Calculations on BaNdMn2O6 (space group P4/mmm) with r2SCAN+U yield a reflectance (450 nm) of 8 %, a reflectance (550 nm) of 15 %, a reflectance (633 nm) of 21 % and a reflectance (650 nm) of 21 %.